DFT results

At the HSE06 level, interstitial Tc in diamond cubic Si (Fd-3m) (charge 0, spin 1/2, about D2d symmetry, nucleus: Si with 4 Si at 2.35 to 2.36 Å, 4.52 Å from the atom with the most spin, mean of 8 alike) (remark: sensitive to the k-mesh; the isotropic part lacks core polarization) shows an isotropic hyperfine constant a(²⁹Si) of -17.8 MHz and an axial component b of the ²⁹Si hyperfine tensor (A∥ = a + 2b) of -0.79 MHz.